| formula | symmetry | system | method | remark | result |
|---|---|---|---|---|---|
| oxidative addition reaction PtCl2(CO)2 + HBr → PtHBrCl2(CO)2 in the gas phase | - | - | PBE0-D3(BJ)//ωB97X-D3(BJ) | the same calculation in ωB97M-V missed its lab check on activation energies | enthalpic barrier at 298 K from infinitely separated reactants along the singlet reaction path 158.6 kJ mol⁻¹ |
| (-111)-oriented monoclinic HfO2 after surface hydroxylation (2.3 × 10¹⁴ terminal and 2.3 × 10¹⁴ bridging OH groups/cm²) | - | C atom (in a molecule with no bond to the surface; bonded to 2 H and 2 C; one of 2 alike) of intact adsorbed Ru(EtCp)2, coverage 0.76 per nm² | HSE06 ΔSCF on r2SCAN+rVV10 geometries | not checked against measurements | core-level C 1s binding-energy shift (relative to C bonded to 2 H and 2 C in gaseous Ru(EtCp)2) -0.24 eV |
| single Ir-on-Al antisite defect 2.2 Å under the IrAl(110) surface with Al/Ir termination | - | - | rev-vdW-DF2 | - | signed vertical distance of Ir above the clean slab's top atoms -2.18 Å; off-site displacement of Ir 0.07 Å; interatomic distance between Ir and the closest other Ir 2.57 Å; nearest-neighbor Ir–Al distance 2.95 Å; Bader charge on Ir -0.23 e; maximal displacement magnitude among host atoms 0.13 Å |
| the intermediate in the aqueous cleavage of the Si-C bond of Si(OH)2F-CH3 (a cluster model of a low-k organosilicate) by OH⁻ with N(CH3)4⁺ | - | 3 further explicit waters, etchant at 1 mol/L, its parts already together, associative path; at this point: adduct | ωB97M-V/SMD//B3LYP-D4 | - | WBI(Si–C_leaving) 0.75; IAO charge on the central Si atom 1.81 e; IAO partial charge of the leaving carbon atom -0.93 e |
| C1 Nb1 | No. 225 | additional atom of gold, having taken the site of one C, which it pushed off | r2SCAN | - | Bader charge on Au -0.88 e; μ(Au) 0 Bohr magnetons; relaxation volume 23.3 Å^3; minimum Au-C distance 2.20 Å; minimum Au-Nb distance 2.50 Å |
| gaseous LaH2(OH) | - | name: dihydrido(hydroxo)lanthanum | binary-encounter-Bethe (BEB) theory on G0W0 levels//ωB97X-D3(BJ) | not checked against measurements | total electron-impact ionization cross section at the peak 9.76 Å²; peak position of the electron-impact ionization cross section 63 eV |
| non-crystalline In–Ga–Zn oxide with [In]:[Ga]:[Zn] = 3:1:1 | - | O atom (bonded to 2 In and 2 Zn at 1.95 to 2.22 Å), defect-free, quenched sample 7 | LAK on r2SCAN geometries | such values missed their lab check; a learned potential made the glass; the sign means little, as η is near 1 | ¹⁷O quadrupolar coupling constant C_Q -2.27 MHz |
| As1 Ga1 | - | H_i-Mg_Ga pair, net spin 1 μB at charge -1 and 0 μB at charge -2, in a metastable form at charge -1 | HISS | one charge is never the lowest (negative U); the pair isn't bound at some charges | mass-weighted lattice relaxation ΔQ between the -1 and -2 charge states 3.68 amu^½ Å; ΔR_max between charge states -1 and -2 0.29 Å |
| Ga1 N1 | - | H_i-Sc_Ga pair, charge -1, atom: Sc with 1 H at 1.86 Å and 4 N at 2.08 to 2.14 Å, part of the defect | PBEsol ΔSCF on r2SCAN geometries | such values missed their lab check, which had only other elements | Sc 2p core-level shift with respect to Sc_Ga in the 0 charge state -0.72 eV |
| OH-terminated α-cristobalite SiO2(101) with 4.9 single Si-OH groups per nm² | - | band of the Si-O stretch of O bonded to Hf and Si (mixed with the Hf-O stretch of O bonded to Hf and Si; one mode per cell) at the reacting site before the step O-Hf(OMe)3* → O-HfH(OMe)2* + H2C=O (earlier: Hf(OMe)4 monomer binds at O-H and loses OMe as MeOH), 1.6 nm² cell | r2SCAN+rVV10 | such values missed their lab check in r2SCAN+rVV10 | harmonic wavenumber 1042 cm^-1; vibrational wavenumber in the harmonic approximation with hydrogen exchanged for deuterium 1036 cm^-1 |
| Si-N bond cleavage in SiH(OH)2-NHSiH3 (silicon nitride cluster model) by HO2⁻ in water, O-O bond of HO2⁻ retained | - | 3 further explicit waters, etchant at 1 mol/L, associative path | r2SCAN-D4/SMD//B3LYP-D4 | this method missed its lab check | Gibbs energy change ΔG for forming the prereaction complex from the separated reactants at 25 °C -17.9 kJ mol⁻¹; ΔG‡(TS1) vs. separated reactants (Si–O formation, 25 °C) 16.9 kJ mol⁻¹; Gibbs energy change from the separated reactants to the first intermediate (adduct) at 25 °C 5.2 kJ mol⁻¹; G(TS2) − G(separated reactants) for H transfer at 25 °C 9.9 kJ mol⁻¹; Gibbs free energy change from the separated reactants to the second intermediate, an adduct, at 25 °C 1.5 kJ mol⁻¹; TS3 free energy vs. free reactants (Si-N bond rupture, 25 °C) 3.5 kJ mol⁻¹ |
| HF attack in aqueous solution that breaks the Si–Si bond of the silicon model compound SiH3-SiH3 | - | 4 further explicit waters, etchant at 1 mol/L, associative path | DLPNO-CCSD(T)/CBS//B3LYP-D4 plus ωB97M-V/SMD solvation | this method missed its lab check | Gibbs energy change ΔG for forming the prereaction complex from the separated reactants at 25 °C 31.3 kJ mol⁻¹; Gibbs activation energy ΔG‡ of TS1 measured from the separate reactants (2 H transfers with formation of the Si-F bond, 25 °C) 98.6 kJ mol⁻¹; Gibbs energy of the addition intermediate at 25 °C measured from the isolated reactants 91.9 kJ mol⁻¹; Gibbs free energy of the product complex relative to the separated reactants at 25 °C -54.8 kJ mol⁻¹ |
| cubic diamond (C) | - | Pd_C defect, charge -1, spin 3/2, about Td symmetry, nucleus: C with 4 C at 1.49 to 1.56 Å, 2.58 Å from the atom with the most spin, mean of 12 alike | PBEsol on HSE06 geometries | - | isotropic ¹³C hyperfine coupling constant -1.63 MHz; dipolar ¹³C hyperfine coupling constant T (A∥ = a_iso + 2T) 0.56 MHz; spin-up minus spin-down electron count in the atom's Voronoi cell 0.017 electrons |
| Ru1 Ti1 | No. 221 | Au impurity, rich limits set by the pure elements or spontaneous vacancies, ignoring other compounds | optB86b-vdW on r2SCAN geometries | the same calculation in r2SCAN missed its lab check; may not be converged with the cell's size; this route is in doubt | Q (V_Ti mechanism, equilibrium, Ru-rich, from the most stable site) 4.84 eV; activation energy for Ti-vacancy-mediated diffusion at equilibrium under Ti-rich conditions, referenced to the most stable site 8.48 eV |
| hydroxylated bixbyite Y2O3(111) surface bearing 3.1 bridging OH/nm², after 2.1 OH/nm² were substituted by Br | - | removal of one surface atom as YBr3(g), 1.94 nm² cell | HSE06//r2SCAN+rVV10 | not checked against measurements; an upper bound | lowest removal energy found among the sites, with any ligands supplied by the surface 10.80 eV |
| In-doped layered hexagonal GaN (16.7% of cation sites, layers held flat) | - | clamped to the wurtzite phase's (0001) plane at +3% biaxial strain, one quasi-random Ga40In8N48 cell | r2SCAN+rVV10 | - | cell volume normalised by the number of cation sites 23.38 Å^3; lattice parameter ratio c/a 1.458; mean in-plane stress (tensile positive) -4.0 GPa |
| non-crystalline In–Ga–Zn oxide with [In]:[Ga]:[Zn] = 4:1:1 | - | metal atom (of those within 4 Å) whose 1s level changes most at interstitial H (charge +1) | LAK ΔSCF on r2SCAN geometries | not checked against measurements; a learned potential made the glass; some sites include a lasting rearrangement of the glass | Zn 2p XPS BE shift variability between sites where the probed atom is Zn (1 SD, n = 4) 0.45 eV |
| amorphous SiO2 on single-layer MoS2 | - | Mo atom (bonded to 5 S at 2.35 to 2.39 Å; 4.1 Å from the defect's centre; 3.0 Å into the monolayer MoS2 from the other interface) at an S vacancy with added 2 F (charge -1; spin moment 1 μB; 0.7 Å into the monolayer MoS2 from the interface) in a stack | PBEsol ΔSCF on HSE06+D3(BJ) geometries | atoms' shifts narrowly missed their lab check; one small model of the interface; includes a wider rearrangement of the stack; atoms move off their sites | initial-state part of the Mo 3d shift (relative to the mean line inside the monolayer MoS2 without the defect) -0.71 eV; final-state (screening) part of the Mo 3d shift (relative to the mean line inside the monolayer MoS2 without the defect) 0.01 eV |
| *SiHF2 → *SiHF + *F on the Co/Si-terminated CoSi2(110) facet | - | - | r2SCAN+rVV10//rev-vdW-DF2 | the same calculation in rev-vdW-DF2 missed its lab check | activation energy (Ea) relative to the adsorbed reactant state 0.77 eV |
| gaseous CoCl(CO)2 | - | name: dicarbonylchlorocobalt | G0W0@ωB97X-D3(BJ)//ωB97X-D3(BJ) | not checked against measurements | IE of occupied level 7, numbered from the top with degenerate levels merged 10.5 eV; IE of occupied level 8, numbered from the top with degenerate levels merged 10.6 eV; IE of occupied level 9, numbered from the top with degenerate levels merged 10.9 eV; IE of occupied level 10, numbered from the top with degenerate levels merged 11.4 eV; IE of occupied level 11, numbered from the top with degenerate levels merged 11.4 eV; IE of occupied level 12, numbered from the top with degenerate levels merged 11.7 eV |
| HfZrO4 | Pc | Mg on Hf's site next to Ti on Hf's site, an ordered alloy, in its lowest form at each charge | r2SCAN | not checked against measurements | relaxation volume in charge state -2 with the Fermi level at the valence band maximum -0.9 Å^3; relaxation volume for q = -2, EF at the CBM -5.0 Å^3; biaxial strain coefficient of the formation energy ((001) plane, tensile strain positive) in charge state -2, Fermi energy at the valence-band maximum 41 meV/%; strain coefficient of the formation energy for uniaxial stress along [100], tension positive, charge state q = -2, EF = VBM 34 meV/% |
| reaction Sc(acac)3(g) + SiH4(g) → ScSi(s) + 9/4 CH3C(O)CHCCH2(g) + 15/4 CO(g) + 23/4 H2(g) | - | acac: acetylacetonate | RPBE//rev-vdW-DF2 | this method missed its lab check, putting depositions too far uphill | reaction energy without zero-point or thermal corrections 12.99 eV; Gibbs reaction energy at 200 °C, all gases at 1 bar each 4.78 eV; Gibbs reaction energy at 300 °C, all gases at 1 bar each 3.34 eV; Gibbs reaction energy at 400 °C, all gases at 1 bar each 1.90 eV |
| reaction Ni(Me-amd)2* → Ni(CH3NC(CH3)NCH2)(Me-amd)* + H* on Al-terminated Ni2Al3(10-11) | - | Me-amd: N,N'-dimethylacetamidinate | optB88-vdW//rev-vdW-DF2 | this method puts whole depositions too far uphill | energy change of the surface reaction, each species adsorbed on its own -0.79 eV |
| a-GaZnO (Ga:Zn = 5:1) | - | Ga atom (bonded to 5 O; 3.03 Å from the defect) at interstitial H (charge -1; as H on metal; nearest metals Ga at 1.5 Å, Zn at 2.0 Å, Ga at 3.0 Å, Ga at 3.3 Å and Ga at 3.3 Å) | r2SCAN | not checked against measurements; a learned potential made the glass; usually not the lowest form at this charge; includes a lasting rearrangement of the glass; without the cell's charged background, about 0.2 eV higher per unit of positive charge; with the core hole its sign may differ | Ga 1s binding energy shift in the initial-state approximation, relative to the Ga mean in the pristine film -0.49 eV; Ga 1s BE shift (initial state only, same atom, defective minus pristine) -0.19 eV |
| gas-phase addition Mo((CH3)3CN)2Cl2 + SiH2Cl2 → Mo(SiH2ClNC(CH3)3)((CH3)3CN)Cl3 | - | - | PBE0-D3(BJ)//ωB97X-D3(BJ) | not checked against measurements | enthalpy change of the reaction at 298 K -37.3 kJ mol⁻¹ |
| protonolysis reaction BCl2F(g) + HF(g) → BClF2(g) + HCl(g) | - | - | CCSD(T)//ωB97X-D3(BJ) | - | enthalpy change of the reaction at 298 K -65.0 kJ mol⁻¹ |
| β-Ga2O3 | No. 12 | C_O defect, on the 4i site with 3 Ga neighbours at a mean 1.87 Å | r2SCAN | - | carbon Bader net charge at a total defect charge of +6 2.40 e |
| amorphous In-Ga-Zn oxide (In:Ga:Zn = 2:3:1) | - | Zn atom (bonded to 5 O at 2.01 to 2.19 Å), defect-free, quenched sample 3 | r2SCAN with semicore states | such values missed their lab check; a learned potential made the glass | zinc-67 quadrupolar coupling C_Q -10.0 MHz |
| gas-phase protolysis Sc(acac)3 + CH3OH → Sc(CH3O)(acac)2 + Hacac | - | Hacac: acetylacetone (enol), acac: acetylacetonate | collision-limit rate theory on PW6B95-D3(BJ)//ωB97X-D3(BJ) | the same calculation in ωB97M-V missed its lab check on rates; no saddle was found, and the real rate may be far lower | log10 of an upper bound on the high-pressure-limit rate coefficient in cm³ molecule⁻¹ s⁻¹ at 100 °C -17.7; log10 of an upper bound on the high-pressure-limit rate coefficient in cm³ molecule⁻¹ s⁻¹ at 200 °C -15.6; log10 of an upper bound on the high-pressure-limit rate coefficient in cm³ molecule⁻¹ s⁻¹ at 300 °C -14.3; log10 of an upper bound on the high-pressure-limit rate coefficient in cm³ molecule⁻¹ s⁻¹ at 400 °C -13.3 |
| H interstitial defect near the Al2O3–Al0.25Ga0.75N(0001) interface | - | 2.4 Å into the Al0.25Ga0.75N from interface 2, the N face, (000-1), of Al0.25Ga0.75N against Al2O3, bonded to 1 N at charge +1, bonded to 2 Al + 1 Ga at charge -1, Fermi level at the VBM of Al0.25Ga0.75N, against H2 molecules | HSE06 | one site in one model; not checked against measurements | E_f (q = +1) -1.69 eV; E_f (q = 0) 2.92 eV; E_f (q = -1) 4.83 eV |
| Mg_1 on Rh(100) | - | - | PBEsol | the same calculation in r2SCAN+rVV10 missed its lab check on metal adatoms | ΔE_ads from the free atom (negative = exothermic) -3.180 eV |
| metathesis reaction SiH(CH3)3 + GeH4 → SiH2(CH3)2 + GeH3CH3 in the gas phase | - | - | transition-state theory with Eckart tunneling on r2SCAN-D4//ωB97X-D3(BJ) | not checked against measurements | log10 k_HPL at 100 °C (k in cm³/molecule/s) -57.7; log10 k_HPL at 200 °C (k in cm³/molecule/s) -48.4; log10 k_HPL at 300 °C (k in cm³/molecule/s) -42.3; log10 k_HPL at 400 °C (k in cm³/molecule/s) -37.9 |